Calculated properties

compound & space group & method & result \\
\hline
Cu3Li8Sb4 & P-43m, cubic & r2SCAN meta-GGA & volume 16.6 Å³ per atom \\
PdPb2NaF11 & P1, triclinic & r2SCAN meta-GGA & E_f -2.10 eV atom⁻¹ \\